r²SCAN+rVV10 run on MoCd7As15Se in P1 finished: magnetic moment = 0.00 Bohr magnetons per atom
r2SCAN meta-GGA run on Ni₉Si in P-1, no. 2 finished: magnetic moment = 0.48 Bohr magnetons per atom
r2SCAN meta-GGA run on TiGe in Pnma finished: magnetic moment = 0.00 Bohr magnetons per atom
r2SCAN meta-GGA run on Zr₃Co₂CuSn₃ in Imm2, no. 44 finished: magnetic moment = 0.00 Bohr magnetons per atom
r2SCAN meta-GGA run on CsSc3Pt2Sn in I4/mmm finished: magnetic moment = 0.00 Bohr magnetons per atom
r2SCAN meta-GGA run on Sn₂GeSi in I-42d, no. 122 finished: magnetic moment = 0.00 Bohr magnetons per atom
r2SCAN meta-GGA run on La₁₆FeIr₇O₄₈ in P-1, no. 2 (remark: the magnetic order is undecided) finished: magnetic moment = 0.07 Bohr magnetons per atom
r²SCAN+U run on Sr₄Co₃TeO₁₂ in R-3, no. 148 finished: magnetic moment = 0.00 Bohr magnetons per atom
r2SCAN meta-GGA run on V3O7 in C2 (remark: the magnetic order is undecided) finished: magnetic moment = 0.10 Bohr magnetons per atom
r²SCAN+rVV10 run on MgAl₄As₄Te in Pca2₁, no. 29 finished: magnetic moment = 0.00 Bohr magnetons per atom
r2SCAN meta-GGA run on Pt₅Al₃ in Cmmm, no. 65 finished: magnetic moment = 0.00 Bohr magnetons per atom
HSE06 hybrid DFT run on InAlO₃ in R3c, no. 161 finished: magnetic moment = 0.00 Bohr magnetons per atom
r2SCAN meta-GGA run on Pd₅Pt₃SiAs₁₅ in R3, no. 146 finished: magnetic moment = 0.00 Bohr magnetons per atom
r²SCAN+U run on NiHfTi12O28 in C2/m finished: magnetic moment = 0.00 Bohr magnetons per atom
r2SCAN meta-GGA run on AcP in R-3m, no. 166 finished: magnetic moment = 0.00 Bohr magnetons per atom
r2SCAN meta-GGA run on MgTi₆C₃O₆ in P-31m, no. 162 finished: magnetic moment = 0.00 Bohr magnetons per atom